Calculated properties

- tetragonal Ni2Si2Sr [I4/mmm]: PBEsol+DMFT largest lasting moment of a d shell in the paramagnet 0.058 μB, largest instantaneous moment of a d shell 0.970 μB, mass enhancement of the quasiparticles 1.151
- Mn2Fe7 [P-31m]: PBEsol+DMFT (remark: not the ground state) largest lasting moment of a d shell in the paramagnet 0.624 μB, largest instantaneous moment of a d shell 2.136 μB, mass enhancement of the quasiparticles 1.876
- antiperovskite Cr3GaN: PBEsol+DMFT largest lasting moment of a d shell in the paramagnet 0.769 μB, largest instantaneous moment of a d shell 2.163 μB, mass enhancement of the quasiparticles 1.821
- HfTiNi6 [P-6m2]: PBEsol+DMFT largest lasting moment of a d shell in the paramagnet 0.056 μB, largest instantaneous moment of a d shell 1.611 μB, mass enhancement of the quasiparticles 1.315
- NbP [I41md]: PBEsol+DMFT largest lasting moment of a d shell in the paramagnet 0.000 μB, largest instantaneous moment of a d shell 1.716 μB, mass enhancement of the quasiparticles 1.078
- hexagonal SeTeTi [P6_3mc], constrained to the ZrSeTe lattice: PBEsol+DMFT largest lasting moment of a d shell in the paramagnet 0.097 μB, largest instantaneous moment of a d shell 1.473 μB
- cubic Cs2I6MnSr [Fm-3m]: PBEsol+DMFT largest lasting moment of a d shell in the paramagnet 4.873 μB, largest instantaneous moment of a d shell 4.886 μB
- orthorhombic Ga2Ru [Fddd]: PBEsol+DMFT largest lasting moment of a d shell in the paramagnet 0.000 μB, largest instantaneous moment of a d shell 1.461 μB
- cubic BN3Ti4 [Pm-3m]: PBEsol+DMFT largest lasting moment of a d shell in the paramagnet 0.110 μB, largest instantaneous moment of a d shell 1.443 μB, mass enhancement of the quasiparticles 1.155
- tetragonal Mg3RhSc4 [P4/mmm]: PBEsol+DMFT largest lasting moment of a d shell in the paramagnet 0.067 μB, largest instantaneous moment of a d shell 1.194 μB, mass enhancement of the quasiparticles 1.012
- hexagonal NbP4Ta2W [P-6m2]: PBEsol+DMFT largest lasting moment of a d shell in the paramagnet 0.000 μB, largest instantaneous moment of a d shell 1.713 μB, mass enhancement of the quasiparticles 1.020
- baddeleyite-type NbNO [P21/c]: PBEsol+DMFT largest lasting moment of a d shell in the paramagnet 0.000 μB, largest instantaneous moment of a d shell 1.408 μB